First-principles data

Q: What does r²SCAN give for nickel impurity at the (20$\bar{2}$1)[1$\bar{2}$10] symmetric tilt boundary in hexagonal close-packed ruthenium (solute swapped for a Ru atom 1.3 Å from the plane of the boundary, one per 0.72 nm² of boundary area) (remark: this method missed its lab check)?
A: The segregation energy from substitutional solution in bulk ruthenium (negative when the solute is bound) is -0.29 eV.